First-principles data

When ordered In0.5Al1.5O3 (Cm) is calculated with DFT-PBE (remark: doubtful), the hole mass (harmonic mean over directions) is 2.931 m_e.
We ran DFT-PBEsol on AlAs3Ga3P (Cm) (+2.4% biaxial strain in the (010) plane, other dimensions held) and found that its calculated band gap is 0.52 eV.
When α-Zr (P6_3/mmc) is calculated with DFT (LDA), the lowest optical phonon at the zone centre (negative if imaginary) is 54.40 cm⁻¹.
When CaO6PbZr2 (Amm2) (at 16 GPa) is calculated with DFT-PBEsol, the calculated smallest direct gap is 2.988 eV.
When CsCu2I3 (Cmcm) (+1.5% biaxial strain in the (010) plane) is calculated with DFT-r2SCAN, the calculated smallest direct gap is 2.591 eV.
When FeMnPt6 (P4/mmm) (-0.8% biaxial strain in the (100) plane) is calculated with PET-OMat-S (machine-learned potential), the volume is 14.9 Å³/atom.
When Nb3WO8 (P2/m) is calculated with DFT-PBE, the formation energy is -2.36 eV/atom.
We ran DFT-r2SCAN on Ga2In2P3Sb (Cmm2) (Ima2 order) (remark: doubtful: it includes the strain energy of another functional's geometry) and found that its energy relative to the Amm2 order is -3.422 meV/atom.